Ga2AlN3 [Imm2, orthorhombic], neutral interstitial O, 30-atom cell, from the pure elements / revPBE (remark: doubtful: it includes the strain energy of another functional's geometry) / formation energy 2.44 eV
B1 ScAs, neutral interstitial Li, 32-atom cell, Sc-rich / SevenNet-0 (machine-learned potential) / formation energy 0.23 eV
ScSbSeTe2 [R3m], neutral Te vacancy (next to 3 Sc), under -1% of biaxial strain in the (0001) plane (on the ordered crystal's own axes), 35-atom cell, from the pure elements / r²SCAN (remark: doubtful: it includes the strain energy of another functional's geometry) / formation energy 2.76 eV
SnSi2Ge3 [P3m1], neutral Si-on-Sn antisite (site 1 of 2), 36-atom cell, from the pure elements / LAK (remark: doubtful: it includes the strain energy of another functional's geometry) / formation energy -0.43 eV
Ge2As2Te5 [P-3m1], neutral Ge vacancy, 36-atom cell, from the pure elements / rev-vdW-DF2 / formation energy 0.42 eV
Ge7Si [P3m1], neutral Si vacancy, 32-atom cell, Ge-rich / PET-OMat-S (machine-learned potential) / formation energy 2.36 eV
ScZr2C3 [I4/mmm, tetragonal], neutral interstitial B, 30-atom cell, from the pure elements / LDA / formation energy -0.10 eV
ScGaN2 [Pmmn, orthorhombic], neutral antisite N on the Ga sublattice, 32-atom cell, from the pure elements / PBE / formation energy 4.88 eV